melt-quenched amorphous GeTeSe (atomic ratio Ge:Te:Se = 35:29:36) by r²SCAN+rVV10 (remark: a learned potential made the glass) -> material density 4.84 g/cm3